Computed values

tetragonal Fe₄GaAl₅ (No. 123) by PBEsol+DMFT => maximum long-time d-shell magnetic moment in the paramagnetic phase 0.649 Bohr magnetons, largest instantaneous d-shell moment m_inst 1.755 Bohr magnetons
hexagonal Pt₃In (No. 194), neutral In vacancy (VIn), supercell of 24 atoms by HSE => electronic DOS in a window of about ±0.4 eV centered on the Fermi energy 0.721 states/eV per atom
rhombohedral Sc₂SiTe (No. 166) by PET-MAD-S 1.6 (machine-learned potential) => C44 56.60 GPa, ν_VRH 0.208, isotropic aggregate VP 5.273 km s⁻¹, transverse acoustic velocity vT in polycrystalline form 3.202 km s⁻¹, θD^el 369.6 K
trigonal Cd₆Zn₂SSe₇ (No. 156), neutral Cd vacancy (VCd) (site 4 of 6), 48-atom supercell, referenced to the pure elements by r2SCAN+D3(BJ)-ATM (remark: doubtful: it includes the strain energy of another functional's geometry) => defect formation enthalpy ΔHf 3.7 eV
cubic Ti₃Mn₅ (No. 229) by optB88-vdW => computed band gap 0.0 eV
Fe₃Ir, film with its surfaces parallel to the (100) planes, approximately 8 Å in thickness, {0001}-oriented with respect to the parent hexagonal axes by TASK => magnetic moment 2.4 Bohr magnetons per atom
trigonal Sc₃ZrGe₂C₂ (No. 156), substitutional Hf impurity at the Sc site (HfSc) (site 1 of 3), site fraction 1/12 by SOGGA11 => electronic DOS in a window of about ±0.4 eV centered on the Fermi energy 0.272 states/eV per atom
monoclinic EuI₂(010) surface, 8.1 Å slab by HISS => ionization potential 5.3 eV
rhombohedral BaSrPdAl(11-20) surface (No. 160), 8.8 Å slab by HSE03 => computed band gap 0.0 eV
Ti3ZnO (Cmcm), neutral O vacancy, 30-atom cell, from the pure elements by r²SCAN => defect formation enthalpy ΔHf 6.3 eV
Hf₂AlB₆, film with its surfaces parallel to the (10-10) planes, ~9 Å thick ({11-20} of the parent hexagonal lattice), outermost Hf replaced by Nb by PBEsol+DMFT => maximum long-time d-shell magnetic moment in the paramagnetic phase 0.094 Bohr magnetons, largest instantaneous d-shell moment m_inst 1.707 Bohr magnetons, mass enhancement m*/m 1.042
hexagonal V₂WB₆(10-10) surface (No. 191), 13.6 Å slab by r²SCAN => specific surface energy 2.6 J m⁻²
La2AgAs2S (C2/m) by SevenNet-0 (machine-learned potential) => θD^el 203.6 K
Pd2AuSn (P4/mmm), neutral Sn vacancy, 32-atom cell, from the pure elements by r²SCAN => defect formation enthalpy ΔHf 0.9 eV
hexagonal Sc₆Sn₂Si(10-10) surface (No. 189), 19.9 Å slab by r2SCAN+SOC => electronic DOS in a window of about ±0.2 eV centered on the Fermi energy 1.271 states/eV per atom
monoclinic W₂SeTe₃ (No. 10), nanosheet, 4-layer-thick film by rVV10 => ionization potential 4.6 eV